Computed values

DFT (r2SCAN) predicts that an O atom (bonded to 2 In and 2 Ga; 3.30 Å from the defect) at interstitial H (charge -1; as a hydroxyl; nearest metals Ga at 2.5 Å, In at 2.5 Å, Ga at 2.6 Å, Ga at 3.0 Å and Ga at 3.0 Å) in In-Ga-Zn oxide (amorphous, 2:3:1 metal atomic ratio) (remark: not checked against measurements; a learned potential made the glass; it may ionize in a larger cell; metals trap two of the electrons, and in HSE06 such forms are almost never as stable as charge +1; without the cell's charged background, about 0.2 eV higher per unit of positive charge; with the core hole its sign may differ) has an initial-state O 1s binding-energy shift (relative to its element's mean in the defect-free film) of 0.04 eV and an initial-state O 1s binding-energy shift (relative to the same atom without the defect) of 0.06 eV.
HSE06 on r2SCAN geometries gives an O atom (bonded to 4 In at 2.11 to 2.36 Å) in In-Ga-Zn oxide (amorphous, 3:1:1 metal atomic ratio) (quenched structure 1, no defects) (remark: such values missed their lab check; a learned potential made the glass) a quadrupole coupling C_Q of ¹⁷O of 3.13 MHz.
DD-r2SCAN predicts that a F interstitial defect next to P on the C site (F(i)–P(C)) in 4H-silicon carbide (P63mc) (lowest-energy configuration for each charge state) (remark: not checked against measurements) has a lowest principal value of the elastic dipole (positive if it expands the crystal) (charge 0) of 27.5 eV, a middle principal value of the elastic dipole (positive if it expands the crystal) (charge 0) of 29.2 eV and a highest principal value of the elastic dipole (positive if it expands the crystal) (charge 0) of 30.4 eV.
LAK ΔSCF on r2SCAN geometries predicts that an In atom (neighbours O at 2.15, 2.16, 2.18, 2.22, 2.22 and 2.27 Å; nearest metal In at 3.25 Å; 2.56 Å from the defect) at interstitial H (charge +1; as a hydroxyl; nearest metals In at 2.5 Å, In at 2.6 Å, In at 2.8 Å, In at 2.9 Å and In at 2.9 Å) in amorphous In-Ga oxide (In:Ga = 3:1) (remark: not checked against measurements; a learned potential made the glass; without the cell's charged background, about 0.2 eV higher per unit of positive charge) has a core-level In 3d binding-energy shift (relative to its element's mean in the defect-free film) of 0.28 eV.
HISS + transition-state theory with a kT/h prefactor gives a regular O atom near the interface of amorphous SiO2 on amorphous InGaZnO4 (3.2 Å into the amorphous SiO2 from interface 1, total charge +1, reaction: O-H → H on another O, sought towards the channel's middle) (remark: one path at one site in one model; may include a change elsewhere in the stack; not checked against measurements) a log10 of the zero-point-corrected forward rate per second (at 125 °C) of 2.9, a log10 of the zero-point-corrected forward rate per second (at 400 °C) of 7.2, a log10 of the zero-point-corrected reverse rate per second (at 125 °C) of -11.4 and a log10 of the zero-point-corrected reverse rate per second (at 400 °C) of -1.2.
PBEsol on r2SCAN+rVV10 geometries predicts that the 180° DW on (11-20) in wurtzite-type Al0.917Mg0.042Zr0.042N (armchair 180° wall, one random site decoration, 240 sites) (remark: not checked against measurements) has a wall energy of 264 mJ/m² and a mean barrier for the wall to move one step, held flat of 261 mJ/m².
HSE06 + Boltzmann transport with a constant mean free path gives AlNiY (P-62m) (relaxed using the r2SCAN functional) (remark: the same calculation in r2SCAN missed its lab check; a component's sign depends on the scattering that is assumed; so anisotropic that a polycrystal's value can lie far from the mean) an ordinary weak-field Hall coefficient at 295 K (negative if electron-like) (field along a) of 0.615 ×10⁻¹⁰ m³/C, an ordinary weak-field Hall coefficient at 295 K (negative if electron-like) (field along c) of 1.15 ×10⁻¹⁰ m³/C and an ordinary weak-field Hall coefficient at 295 K (negative if electron-like) (averaged over directions) of 0.792 ×10⁻¹⁰ m³/C.
harmonic transition-state theory on RPBE//rev-vdW-DF2 predicts that *Ta(C2H5)Cl4 → *Ta(C2H4)Cl4 + *H on Al3Ta(110) (Al-terminated) (remark: the barrier may be too low, as DFT didn't follow the whole path) has a log10 of the forward rate constant in s⁻¹ (200 °C) of 4.8, a log10 of the forward rate constant in s⁻¹ (300 °C) of 6.2, a log10 of the forward rate constant in s⁻¹ (400 °C) of 7.1 and a log10 of the backward rate constant in s⁻¹ (300 °C, per site at unit coverages) of 10.6.
rev-vdW-DF2//r2SCAN+rVV10 gives W(CO)6 adsorbed on β-Si3N4(0001) with 6.0 F and 6.0 NH per nm² (coverage 0.67 per nm², intact) (remark: not checked against measurements) an adsorption energy (negative if bound) of -0.43 eV.
rev-vdW-DF2 gives CN-covered Si-terminated TaSi2(10-12) (slab area 1.53 × 10⁻¹⁴ cm² per cell) (remark: not checked against measurements; the surface itself rearranges) a mean formation energy per adsorbate (5.2 per nm², against CH4(g), NH3(g) and H2(g)) of 2.11 eV.
ωB97X-D3(BJ) gives gaseous SeO2(OH) (name: hydroxodioxoselenium) a shortest Se-O distance (center to ligand) of 1.611 Å, a longest Se-O distance (center to ligand) of 1.762 Å, a smallest O-Se-O angle of 105 degrees and a largest O-Se-O angle of 120 degrees.
r2SCAN+rVV10//rev-vdW-DF2 gives NH2N(a) → NHN(a) + H(a) on the Mo(110) facet (remark: not checked against measurements) a reaction energy (each species adsorbed separately) of -0.71 eV.